Ta4Mo2RuCo (space group R-3m), W-for-Mo substitution, site fraction 1/8 / GGA-PBEsol / substitution energy 0.28 eV
SrAg2Al2 (space group Cmme), Ge substituting for Al (4-fold site), 1 in 12 / PET-MAD-S 1.6 (machine-learned potential) / substitution energy 0.05 eV
TaCo2Al (space group Fm-3m), Bi-for-Ta substitution, site fraction 1/8 / PET-OMat-S (machine-learned potential) / substitution energy 2.77 eV
Pt2NiCu3 (space group C2/m), Pd-for-Pt substitution, site fraction 1/12 / HSE / substitution energy 0.26 eV